{"formula": "ordered Hg₀.₂₅Cd₀.₇₅S", "sg": "P4̄3m", "xc": "GLLB-SC", "calculated energy gap at the GLLB-SC level [eV]": 1.69}